Computed values

Task: estimate the PBEsol result for niobium-site tantalum in Ti2NbAl3 (P-3m1, #164) (sublattice concentration 1/6).
Answer: electronic density of states near the Fermi level (within about 0.4 eV) 0.680 states/eV per atom

Q: What does r²SCAN give for Se substituting for Sb (next to 4 In) in In4AlAs3Sb2 (R3m) (1 in 8)?
A: The electronic density of states near the Fermi level (within about 0.4 eV) is 0.121 states/eV per atom.

Task: estimate the BEEF-vdW result for gallium-site thallium in BaSr2Ga2Al3 (P63/mmc, #194) (sublattice concentration 1/8).
Answer: electronic density of states near the Fermi level (within about 0.4 eV) 0.443 states/eV per atom

Task: estimate the PBEsol result for neutral strontium on the platinum site in Sr2CoPtN (P4/mmm, #123) (cell size N_atoms = 30).
Answer: electronic density of states near the Fermi level (within about 0.4 eV) 0.422 states/eV per atom